{"formula": "clean MgO(100)", "case": "surface Mg atom (bonded to 5 O, and to O of the adsorbate; level with the adsorbate-free surface's top heavy atom; one of 2 alike) beside intact adsorbed CoCp(CO)2, coverage 0.71 × 10¹⁴ cm⁻²", "xc": "PBEsol ΔSCF on r²SCAN+rVV10 geometries", "remark": "its lab check passed, but had no case like this; its calibration, in a metal, may not carry over", "BE(Mg 2p3/2) relative to E_vac of the surface prior to adsorption (single-line experimental calibration) [eV]": 53.64}
{"formula": "clean RuAl(110)", "case": "Mg atom (bonded to 2 C, and to 2 Ru and 2 Al of the surface) of intact adsorbed MgCp2, coverage 1.00 × 10¹⁴ cm⁻²", "xc": "r²SCAN ΔSCF on r²SCAN+rVV10 geometries", "remark": "its lab check passed, but had no case like this; partly dissociated, with a bond stretched by over 18%; its calibration, in a metal, may not carry over; at best metastable, as a reacted form is lower", "Mg 2p3/2 BE (vs. EF, one-point calibration to experiment) [eV]": 49.85}